DFT results

Within r²SCAN, the Σ19 (331)[1-10] symmetric tilt grain boundary in rock-salt MgO is found to have a nearest-neighbour Mg–Mg distance of 2.77 Å, a minimum Mg–O interatomic distance of 1.96 Å and a nearest-neighbour O–O distance of 2.61 Å.